Ce4Cu4O4Te3S [I4mm] by HSE06 => total magnetic moment per atom 0.25 μ_B/atom
rhombohedral Co2NiCu [R3m] by r²SCAN => total magnetic moment per atom 1.05 μ_B/atom